crystal & space group & theory & remark & result \\
\hline
Ca contact to ZnS (001) & - & DFT-r2SCAN & - & specific interfacial energy -5.17 J/m^2 \\
Ti₂AlN contact to Cd₂SeTe (001) & - & r2SCAN with HSE06 band edges & this method failed a lab check: a barrier's change between two contacts on one III–V crystal; this method failed a lab check: a barrier's change between two nitrides or other such compounds on Si or Ge & φBn -0.243 eV; φBp 1.34 eV \\
Pmmn Cu₃Ge (001) deposited on P3̄m1 Pr₂O₂S (011̄1) & - & r2SCAN+rVV10 & - & minimum distance across the interface d_min 1.91 Å; interface dipole Δ 1.04 eV \\
Im-3m Ta(110) on P4/nmm BiOBr(001) & - & r2SCAN+rVV10 with HSE06 band edges & this method failed a lab check: a barrier's change between two metals on one substrate & φBn -0.544 eV; φBp 3.34 eV \\
cementite-type Co₃C & - & r2SCAN, for its lowest face & - & specific surface energy 1.98 J/m^2; work function Φ 5.06 eV \\
R-3m Sb2Te3(0001) on R-3m NaN3(01-12) & - & r2SCAN+rVV10 with HSE06 band edges & - & valence band step from the substrate to the film 1.40 eV; conduction band step from the substrate to the film -3.62 eV \\
P-31m Ta2N(10-10) on F-43m GaP(110) & - & r2SCAN+rVV10 & - & minimum distance across the interface d_min 2.47 Å; interface dipole Δ -0.411 eV \\
CaSi on amorphous HfO2 & - & DFT-r2SCAN & a learned potential made the glass; this method failed a lab check: effective work function on HfO₂ & Φm,eff 3.22 eV \\
F4̄3m InP (111)A deposited on Fm3̄m Li₂O (111), lattice match 2 & - & r2SCAN+rVV10 & - & ideal work of separation (W_sep) 0.595 J/m^2; minimum distance across the interface d_min 2.46 Å; interface dipole Δ 2.14 eV \\
ZrSeS on WSSe & - & r2SCAN+rVV10 with HSE06 band edges & this method failed a lab check: barrier for holes & valence band step from the top layer to the bottom layer 0.988 eV \\
Pm3̄m ZrRu (110)/Ia3̄ La₂O₃ (110) & - & r2SCAN+rVV10 with HSE06 band edges & this method failed a lab check: a barrier's change between two metals on one substrate & φBn 0.998 eV; φBp 3.91 eV \\
P4₂/nmc HfO₂ (100)/Pm3̄m SrZrO₃ (110) interface & - & r2SCAN+rVV10 with HSE06 band edges & - & valence band step from the substrate to the film -0.530 eV; conduction band step from the substrate to the film 0.926 eV \\
P3̄m1 HfSe₂ (0001) deposited on I4̄2d CuGaS₂ (101) & - & r2SCAN+rVV10 & - & ideal work of separation (W_sep) 0.243 J/m^2; minimum distance across the interface d_min 2.52 Å; interface dipole Δ -0.0965 eV \\
P6₃/m Si₃N₄ (101̄0)/Fm3̄m Rb₂Te (111) interface & - & r2SCAN+rVV10 with HSE06 band edges & - & valence band step from the substrate to the film -1.93 eV; conduction band step from the substrate to the film 1.34 eV \\
I41/a ZrGeO4(103) on Fddd RuGa2(111) & - & r2SCAN+rVV10 & - & ideal work of separation (W_sep) 2.31 J/m^2; minimum distance across the interface d_min 1.91 Å; interface dipole Δ 1.77 eV \\
P6/mmm YCu₅ (101̄0) deposited on P6₃/mmc Ta₂AlC (0001) & - & r2SCAN+rVV10 & - & ideal work of separation (W_sep) 3.99 J/m^2; minimum distance across the interface d_min 2.42 Å; interfacial contact potential -0.800 eV \\
Cmcm ZrSi₂ (010) deposited on Pbam PbZrO₃ (001) & - & r2SCAN+rVV10 & this method failed a lab check: work of separation & ideal work of separation (W_sep) 1.73 J/m^2 \\
R3m CsGeI₃ (112̄0)/Fm3̄m RbI (110) interface & - & r2SCAN+rVV10 with HSE06 band edges & - & valence band step from the substrate to the film 1.42 eV; conduction band step from the substrate to the film -2.12 eV \\
Pm3̄m ScPt₃ (100) deposited on P4₂/mnm CrO₂ (100) & - & r2SCAN+rVV10 & - & ideal work of separation (W_sep) 3.24 J/m^2; minimum distance across the interface d_min 1.96 Å; interfacial contact potential -2.06 eV \\
trigonal In₃La₉O₂ & P3̄m1 & DFT-r2SCAN & - & atomic volume 28.8 Å3/atom \\
Pbcn MgNb₂O₆ (110)/Imm2 SrSi₆N₈ (010) interface & - & r2SCAN+rVV10 with HSE06 band edges & - & valence band step from the substrate to the film -1.86 eV; conduction band step from the substrate to the film -1.12 eV \\
BaO (001) with a Tl (0001) overlayer & - & r2SCAN+rVV10 with HSE06 band edges & - & φBn 1.42 eV \\
WTe₂/ZrSe₂ bilayer & - & r2SCAN+rVV10 & unreliable, as it has next to no gap & interface binding energy 16.1 meV Å⁻²; interlayer separation 3.60 Å; interface dipole Δ -0.234 eV \\
chalcopyrite BeSiAs₂ & - & evGW0 & - & calculated band-gap energy 1.97 eV \\